{"compound": "Cs1 Rb1 Se1 Te1", "space_group": "P3m1", "system": "V_Se× center, 36-atom cell, from the pure elements", "method": "MS1", "remark": "doubtful: it includes the strain energy of another functional's geometry", "formation energy [eV]": 0.82}
{"compound": "Mn2VS4", "space_group": "C2/m", "method": "vdW-DF-cx", "electronic density of states near the Fermi level (within about 0.2 eV) [states/eV per atom]": 0.833, "spin polarization near the Fermi level [%]": 31.31, "largest local magnetic moment (spin contribution) [μ_B]": 3.969}
{"compound": "Fe1 Ga1 Mn1 Ru1", "space_group": "R3m", "system": "V_Ga× center, 32-atom cell, from the pure elements", "method": "GGA-PBEsol", "formation energy [eV]": 3.62}
{"compound": "Al2 As2 In1 N1", "space_group": "Cm", "system": "S_N center, 1 in 6", "method": "r²SCAN", "electronic density of states near the Fermi level (within about 0.4 eV) [states/eV per atom]": 0.093}
{"compound": "Co5 Ta4", "space_group": "I4/mmm", "system": "(100) surface plane, 8.0 Å film", "method": "r²SCAN", "workfunction [eV]": 3.94}
{"compound": "Pb6 Se3 Sn2 Te5", "space_group": "Amm2", "system": "Se_Pb× center (next to 5 Se and 1 Te), 32-atom cell, from the pure elements", "method": "PET-MAD-S 1.6 (machine-learned potential)", "formation energy [eV]": 2.25}
{"compound": "SiGeS2", "space_group": "C2", "method": "HSE06+D3", "volume per atom [A^3/atom]": 25.5}
{"compound": "C4 Hf2 Nb1 W1", "space_group": "C2/m", "system": "(010) surface plane, 7.9 Å film", "method": "HSE", "workfunction [eV]": 3.53}
{"compound": "Ge1 Sc3 Te2", "space_group": "C2/c", "system": "(010) surface plane, 6.0 Å film", "method": "GGA-PBEsol", "electronic density of states near the Fermi level (within about 0.2 eV) [states/eV per atom]": 0.594}
{"compound": "ZrSnS4", "system": "sheet", "method": "GGA-PBEsol", "E_vac − E_VBM [eV]": 6.52}
{"compound": "ScZrN", "space_group": "P3m1", "system": "O substituting for N, 1 in 9", "method": "SevenNet-0 (machine-learned potential)", "remark": "doubtful: it relaxed to a cell whose proportions differ from the given one's by over 8%", "energy of substitution [eV]": -1.68}
{"compound": "O5 Ta2", "space_group": "Cmmm", "system": "Nb_Ta center, 1 in 8", "method": "r²SCAN", "lattice parameter a [Å]": 3.844, "b [Å]": 13.06, "unit-cell edge length c [Å]": 3.863, "doped-site bond distance d_avg, averaged over the 6 nearest neighbours [Å]": 1.998, "lattice volume change on a per-atom basis [%]": -0.033}
{"compound": "As2 Mo1", "space_group": "C2/m", "system": "(010) surface plane, 9.8 Å film", "method": "LDA", "electronic density of states near the Fermi level (within about 0.2 eV) [states/eV per atom]": 0.548}
{"compound": "Ag6 Ca2 Zn1", "space_group": "P-3m1", "system": "(10-10) surface plane, 10.1 Å film", "method": "HSE12s", "calculated band gap [eV]": 0.00}
{"compound": "In2 N1 Sc6", "space_group": "Fm-3m", "system": "(111) surface plane, 15.4 Å film", "method": "HSE", "workfunction [eV]": 3.93}
{"compound": "Al2 Sc1 Si2", "space_group": "P-3m1", "system": "(0001) surface plane, 6.2 Å film", "method": "GGA-PBEsol", "E_surf [J m-2]": 1.10}